Simulation summary

formula, symmetry, system, method, calculated bandgap [eV]
Ag3AsS4, Pmn21, +6.75% shear strain between [100] and [010], HSE06 hybrid DFT, 1.68
SrSnZr2O6, R3, -, HSE06 hybrid DFT, 4.07